According to DFT (PBE), Sc2GaAl3N6 (Cm, No. 8) has a m_e* of 0.78 mₑ.
According to DFT (PBE), a (100) slab of GaAl2Sb2As (Imm2, No. 44) (film 4.3 angstroms in thickness) has a conduction band minimum below the vacuum level of 3.67 eV.